Simulation summary

Formula, Symmetry, Case, Method, E_f [eV per atom]
ordered Ga0.8Al0.2N, "Imm2, orthorhombic", -, DFT-HSE06, -0.74
Sn2InCl5, "P2_1/c, monoclinic", -, r2SCAN+rVV10, -1.17
AgY2Li3Si4, "P-4m2, tetragonal", -, DFT-r2SCAN, -0.53
AlSrSi, "P-6m2, hexagonal", -, rev-vdW-DF2, -0.45
NbS2Cl2, "C2/m, monoclinic", -, optB86b-vdW, -1.20
PdNa2P2O7, "P-1, triclinic", nonmagnetic calculation, r2SCAN+rVV10, -2.08
LiBaBi, P4/nmm, -, r2SCAN+rVV10, -1.03
Bi4Se3, "R-3m, rhombohedral", -, DFT-PBEsol, -0.27